Si(100)-(2×1), with one H on each dimer atom, etch step I(g) → I (on its neighbour Si), with the surface's Si-Si (the named bond) parted, and Si-H formed (the first reaction of I• near the Si-Si dimer bond of (*Si)2(*SiH)SiI), 1.18 nm² cell | RPBE//r²SCAN+rVV10 (remark: r2SCAN+rVV10 missed its lab check on barriers; a barrierless path may exist; another bond may react more easily; semilocal DFT tends to lower or remove radicals' barriers; the etchant has already bound at the start; the saddle may be that of another motion; without the halogen atom's spin-orbit coupling) | energy of the TS referenced to the separated reactants: 0.03 eV
Ge(100)-(2×1), with one H on each dimer atom, after replacing 1.6 H per nm² by F, reaction H(surface) + 1/2 F2(g) → F(surface) + 1/2 H2(g), 1.28 nm² cell | HSE06//r²SCAN+rVV10 (remark: r2SCAN+rVV10 missed its lab check on metals) | mean ΔE_rxn from zero up to this coverage: -3.11 eV
tungsten carbide W₂C (P3̄1m), vacancy-mediated Ta diffusion, substitutional on the W site, paired with a W vacancy, chemical potentials limited by the elemental phases or spontaneous vacancy formation, competing compounds neglected | DFT (r2SCAN) (remark: this method missed its lab check; diffusion in real samples may be far faster) | Q with thermal equilibrium vacancies (W-rich limit): 4.44 eV | Q with thermal equilibrium vacancies (C-rich limit): 4.40 eV
In dangling-bond defect (two In–As back bonds, one In–O) in the interfacial region of HfO₂ on In-terminated InAs(001), depth 0.2 Å in InAs from interface 1, upper cation-terminated InAs(001)/HfO₂ interface | hybrid DFT (HSE06) (remark: one site in one model; this method missed its lab check) | A_iso(115In) of the atom with the highest spin population, q = 0: 6469.7 MHz
orthorhombic Hf₀.₅Zr₀.₅O₂(100)/amorphous SiO₂ stack, Si atom (bonded to 4 O at 1.58 to 1.70 Å; 4.7 Å from the defect's centre; 1.0 Å into the amorphous SiO2 from the interface) at an O vacancy with added 2 H (charge +4; 0.4 Å into the amorphous SiO2 from the interface) in a stack | r²SCAN ΔSCF on HSE06 geometries (remark: atoms' shifts narrowly missed their lab check; one small model of the interface; the alloy is an ordered stand-in; the passivant doesn't stay bonded at the defect; the frozen core made Si's shifts 12% too large in test molecules) | EB − ⟨EB⟩ for Si 2p (average taken inside the amorphous SiO₂ without the defect): 0.95 eV
sublimation Al2(C6H14NO)2(Me)4(s) → Al2(C6H14NO)2(Me)4(g) (C6H14NO has SMILES CC(C)N([O-])C(C)C), molecular crystal in the P1̄ structure, primitive cell of 1 formula unit | r²SCAN+rVV10//rev-vdW-DF2 (remark: the same calculation in rev-vdW-DF2 missed its lab check on differences between like compounds) | E_sub (no ZPE or thermal corrections): 132.2 kJ/mol | enthalpy of sublimation at 298 K: 129.6 kJ/mol
SiH2 adsorbed on Si-terminated IrSi(011) (axes b < a < c) precovered with 15.3 Si per nm², 1.57 nm² cell | r²SCAN+rVV10//rev-vdW-DF2 (remark: the same calculation in rev-vdW-DF2 missed its lab check on clean surfaces; the surface itself rearranges; an adsorbed state may be short-lived; the layer is metastable) | coverage-induced change in adsorption energy from the clean surface (positive if weaker): 0.69 eV
the reaction SiI2OCH(CH2N(CH3)2)(CH3)* → SiIOCH(CH2N(CH3)2)(CH3)* + I* on Ni/Si-terminated NiSi(010) (axes b < a < c) | harmonic transition-state theory on rev-vdW-DF2 (remark: this method missed its lab check on barriers; the surface itself rearranges) | 200 °C forward rate constant, log10(k/s⁻¹): 11.6 | 300 °C forward rate constant, log10(k/s⁻¹): 11.8 | 400 °C forward rate constant, log10(k/s⁻¹): 11.9
GeO₂-on-germanium system with (001) substrate orientation, Ge atom (bonded to 4 O at 1.71 to 1.85 Å; 2.3 Å from the defect's centre; 3.3 Å into the amorphous GeO2 from the interface) at interstitial H (charge +1; 1.7 Å into the amorphous GeO2 from the interface) in a stack | r²SCAN ΔSCF on HSE06 geometries (remark: atoms' shifts narrowly missed their lab check; one small model of the interface; includes this model's interface dipole) | Ge 2p XPS chemical shift from the mean binding energy inside the defect-free germanium: 2.93 eV
single-layer WS₂ with an amorphous HfO₂ overlayer, Hf atom (bonded to 6 O at 1.96 to 2.30 Å; 1.9 Å from the defect's centre; 2.2 Å into the amorphous HfO2 from the interface) at an O vacancy (charge +2; 1.1 Å into the amorphous HfO2 from the interface) in a stack | r²SCAN ΔSCF on HSE06+D3(BJ) geometries (remark: atoms' shifts narrowly missed their lab check; one small model of the interface; atoms move off their sites; the defect has rebonded away from its first site; the frozen core made Hf's shifts 21% too large in test molecules) | XPS binding-energy shift of Hf 4f from the same atom's defect-free value: 0.93 eV
Ir-Al compound IrAl (Pm3̄m), Fe-on-Al substitution | DFT (r2SCAN) (remark: not checked against measurements; the ideal crystal is unstable in this method) | solution energy of Fe relative to bulk Fe and bulk Al: 1.64 eV
amorphous In-Zn oxide (In:Zn = 1:2), O atom (bonded to 2 In and 2 Zn at 1.98 to 2.21 Å), defect-free, quenched sample 6 | r²SCAN with semicore states (remark: such values missed their lab check; a learned potential made the glass; the sign means little, as η is near 1) | ¹⁷O C_Q: 2.74 MHz